r2SCAN+rVV10 gives HgCTe (space group Pmma) a magnetization M of 0.00 μB/atom.

r2SCAN predicts that V15FeSi8O56 (space group R3) (remark: the magnetic order is undecided) has a magnetization M of 0.04 μB/atom.

r2SCAN+U+rVV10 predicts that tetragonal WO3 (space group P4/nmm) has a magnetization M of 0.00 μB/atom.

r2SCAN+rVV10 predicts that ZnCdMg2O4 (space group I-42m) has a magnetization M of 0.00 μB/atom.